DFT results

Within r2SCAN meta-GGA, PdIn6Ga2O8 in Fm-3m is found to have a wavenumber of the highest-lying longitudinal polar phonon of 571 1/cm.
Within r2SCAN + SOC, electrons in the conduction band of RbBiF6 in R-3 is found to have a maximum PF/τ at room temperature of 4.1 ×10¹⁰ W/(m K² s), a maximum PF/τ at 600 K of 9.9 ×10¹⁰ W/(m K² s) and a maximum PF/τ at 900 K of 14 ×10¹⁰ W/(m K² s).
IrF3 in Fd-3m was studied in r2SCAN meta-GGA, where its one-dimensional r.m.s. amplitude of vibration of iridium atoms at 0 K equals 0.029 Å and its one-dimensional r.m.s. amplitude of vibration of fluorine atoms at 0 K equals 0.062 Å.
Sr2MnHfS5 in Cmc21 was studied in r2SCAN and PBEsol+U (remark: signs depend on the cell's orientation), where its e15 equals 0.28 C/m2, its e24 equals 0.11 C/m2, its e31 equals 0.26 C/m2, its e32 equals 0.45 C/m2 and its e33 equals 0.98 C/m2.
Within r2SCAN meta-GGA, MgGeF6 in R-3 is found to have an average on-site force constant of Mg of 182 N/m, an average on-site force constant of Ge of 618 N/m and an average on-site force constant of F of 171 N/m.
Al3Sn(BO3)4 in R32 was studied in r2SCAN meta-GGA, where its formation energy per atom equals -2.7 eV atom⁻¹.
Within r2SCAN meta-GGA, Zr5Rh3 in P63/mcm is found to have an a-axis resistivity at room temperature of 290 μΩ·cm and a resistivity parallel to c at room temperature of 98 μΩ·cm.
Ti5Te4 in I4/m (for T = 300 K) was studied in r2SCAN meta-GGA (remark: These force constants put the top of the spectrum at 262 cm⁻¹, where frozen waves give 276, so the fit is doubtful), where its lattice thermal conductivity along the a axis equals 2.7 W m⁻¹ K⁻¹, its lattice contribution to the b-axis thermal conductivity equals 2.7 W m⁻¹ K⁻¹ and its κ_L along c equals 3.1 W m⁻¹ K⁻¹.